Simulation summary

Task: estimate the PBEsol result for O_i in the Ru(0001)/a-SiO2/Ru(0001) stack with 1.1 excess O per nm² (1.2 Å from the electrode's outer plane at interface 1, 10.5×10¹³ per cm²) (remark: one site in one model; not checked against measurements).
Answer: defect formation energy at the electrode Fermi level, referenced to O2 molecules -3.27 eV

Q: What does LAK give for interstitial O in a stack of monoclinic HfO2(010) between W(110) electrodes with 5.6 more O per nm² (1.3 Å from the electrode's outer plane at interface 2, 9.4×10¹³ per cm²) (remark: one site in one model; not checked against measurements)?
A: The defect formation energy at the electrode Fermi level, referenced to O2 molecules is -3.84 eV.

Task: estimate the PBEsol result for Pt(111)/m-HfO2(010)/Pt(111) stack with an interstitial O (1.9 Å from the electrode's outer plane at interface 1, 9.4×10¹³ per cm²) (remark: one site in one model; not checked against measurements).
Answer: defect formation energy at the electrode Fermi level, referenced to O2 molecules -2.52 eV

Q: What does r2SCAN give for O vacancy (V_O) in an MIM stack of amorphous Al2O3 with Mo(110) electrodes (7.4 Å from the electrode's outer plane at interface 1, in the amorphous Al2O3, at a site bonded to 3 Al, 8.9×10¹³ per cm²) (remark: one site in one model; includes a wider rearrangement of the stack; a lone defect's would differ; not checked against measurements)?
A: The defect formation energy at the electrode Fermi level, referenced to O2 molecules is 6.24 eV, the scavenging energy for moving this site's O to an interstitial site inside the electrode (negative = favourable) is 5.49 eV and the ΔE for O transfer from this site to the nearest interface (negative = exothermic) is 1.73 eV.

Q: What does PBEsol give for interstitial O in a stack of amorphous SiO2 between Pt(111) electrodes (1.0 Å from the electrode's outer plane at interface 2, 9.9×10¹³ per cm²) (remark: one site in one model; not checked against measurements)?
A: The defect formation energy at the electrode Fermi level, referenced to O2 molecules is -1.38 eV.

Task: estimate the r2SCAN result for an oxygen vacancy in an O-rich W(110)/a-Al2O3/W(110) stack (6.2 additional O per nm²) (9.5 Å from the electrode's outer plane at interface 2, in the amorphous Al2O3, at a site bonded to 3 Al, 8.8×10¹³ per cm²) (remark: one site in one model; not checked against measurements).
Answer: defect formation energy at the electrode Fermi level, referenced to O2 molecules 6.09 eV, scavenging energy for moving this site's O to an interstitial site inside the electrode (negative = favourable) 6.46 eV and ΔE for O transfer from this site to the nearest interface (negative = exothermic) 1.99 eV

Q: What does HSE06 give for interstitial H in a heterostructure of amorphous HfO2 between TaN(001) electrodes (2.1 Å from the electrode's outer plane at interface 1, 8.0×10¹³ per cm²) (remark: one site in one model; not checked against measurements)?
A: The defect formation energy at the electrode Fermi level, referenced to H2 molecules is -0.53 eV.

Q: What does HSE06 give for Cl substituting for O in an orthorhombic Hf0.5Zr0.5O2 stack between TiN(111) electrodes with 5.6 nm⁻² excess O (1.6 Å from the electrode's outer plane at interface 2, at a site bonded to 3 Ti + 1 Zr, 6.3×10¹³ per cm²) (remark: one site in one model; run without spin; not checked against measurements)?
A: The defect formation energy for electrons exchanged with the electrode Fermi level, with respect to Cl2 and O2 molecules is 4.10 eV.

Q: What does r2SCAN give for interstitial O in a heterostructure of amorphous Ta2O5 between TiN(001) electrodes (1.9 Å from the electrode's outer plane at interface 2, 8.6×10¹³ per cm²) (remark: one site in one model; not checked against measurements)?
A: The defect formation energy at the electrode Fermi level, referenced to O2 molecules is -2.91 eV.

Q: What does PBEsol give for O on N's site in a stack of monoclinic HfO2(010) between TiN(001) electrodes with 7.5 more O per nm² (in the electrode's outer plane at interface 1, at a site bonded to 5 Ti, 9.4×10¹³ per cm²) (remark: one site in one model; not checked against measurements)?
A: The defect formation energy for electrons exchanged with the electrode Fermi level, with respect to O2 and N2 molecules is -2.89 eV.

Q: What does LAK give for an O vacancy in a stack of amorphous Al2O3 between TiN(001) electrodes with 5.2 more O per nm² (2.1 Å from the electrode's outer plane at interface 2, at a site bonded to 1 Al + 1 Ti, 8.6×10¹³ per cm²) (remark: one site in one model; not checked against measurements)?
A: The defect formation energy at the electrode Fermi level, referenced to O2 molecules is 5.42 eV, the scavenging energy for moving this site's O to an interstitial site inside the electrode (negative = favourable) is 7.13 eV and the scavenging energy for moving this site's O into an existing N vacancy in the electrode (negative = favourable) is 0.68 eV.

Q: What does LAK give for V_O in an Mo(110)/m-HfO2(010)/Mo(110) stack with 5.6 extra O atoms per nm² (9.4 Å from the electrode's outer plane at interface 1, in the monoclinic HfO2, at a site bonded to 4 Hf, 9.4×10¹³ per cm²) (remark: one site in one model; not checked against measurements)?
A: The defect formation energy at the electrode Fermi level, referenced to O2 molecules is 6.69 eV, the scavenging energy for moving this site's O to an interstitial site inside the electrode (negative = favourable) is 6.02 eV and the ΔE for O transfer from this site to the nearest interface (negative = exothermic) is 2.87 eV.

Task: estimate the HSE06 result for W on Hf's site in a stack of orthorhombic Hf0.5Zr0.5O2 between W(001) electrodes (1.7 Å from the electrode's outer plane at interface 1, at a site bonded to 6 O, 7.5×10¹³ per cm²) (remark: one site in one model; the defect moves or rebonds away from this site; includes another atom's leaving its site; a hybrid's energy for a metal is a doubtful reference; not checked against measurements).
Answer: formation energy at the electrode's Fermi level (against bcc W and hcp Hf) 2.73 eV

Task: estimate the r2SCAN result for F replacing O in the Ti3AlC(001)/m-HfO2(001)/Ti3AlC(001) MIM stack (2.7 Å from the electrode's outer plane at interface 1, at a site bonded to 2 Hf + 1 Ti, 7.5×10¹³ per cm²) (remark: one site in one model; the defect moves or rebonds away from this site; not checked against measurements).
Answer: defect formation energy for electrons exchanged with the electrode Fermi level, with respect to F2 and O2 molecules 0.70 eV

Q: What does HSE06 give for N interstitial in a TaC(001)/monoclinic HfO2(001)/TaC(001) stack (2.0 Å from the electrode's outer plane at interface 1, 7.5×10¹³ per cm²) (remark: one site in one model; the defect moves or rebonds away from this site; not checked against measurements)?
A: The defect formation energy at the electrode Fermi level, referenced to N2 molecules is -1.82 eV.

Task: estimate the LAK result for O in place of N in the a-SiO2 stack between TaN(001) electrodes, with an added 4.0 O/nm² (3.5 Å inside the electrode from interface 2, at a site bonded to 6 Ta, 8.0×10¹³ per cm²) (remark: one site in one model; the defect moves or rebonds away from this site; not checked against measurements).
Answer: defect formation energy for electrons exchanged with the electrode Fermi level, with respect to O2 and N2 molecules -2.13 eV